Crystal	Space group	lab value	Method	Result
InAl3As2P2	#25	-	WC	mean atomic volume 23 Å³ per atom
strontium stannate	#167	SrSnO3 (perovskite, Pnma): optical gap 4.06 eV	evGW0@r2SCAN	computed maximum bandgap in the neighbourhood of the Fermi energy 3.941 eV; computed energy gap between occupied and unoccupied states 3.941 eV